First-principles data

[HSE06] La3HfSb5 in #193, substitutional Ca on the La site (Ca_La), sublattice concentration 1/12 (remark: doubtful: it includes the strain energy of another functional's geometry): substitution energy = 1.24 eV
[HSE06] ScInN2(11-20) in #156, slab thickness = 8.9 Å: electron affinity = 3.04 eV